Calculated properties

crystal, symmetry, system, theory, work function Φ [eV]
Ta₄MnS₈, "P6₃/mmc, hexagonal", "(10-11) slab, top layer a half layer of S, then 2 S and 4 Ta", DFT (r2SCAN), 4.97